Simulation summary

H-decorated P_Si near the (001) Si–Si4O5N2 interface (1.0 Å deep in Si, measured from interface 1) was studied in hybrid DFT (HSE06) (remark: one site in one model), where its total spin moment in charge state 0 equals 0.00 Bohr magnetons. The Nb(Si) defect in hafnon (hafnium silicate) was studied in r²SCAN with HSE06 band edges (remark: less sure for a partly filled d or f shell; an unsure finite-size correction; the host's gap may be too narrow; this method missed its lab check), where its (-/4-) CTL above the VBM equals 6.44 eV and its (-/4-) CTL below the CBM equals 0.81 eV.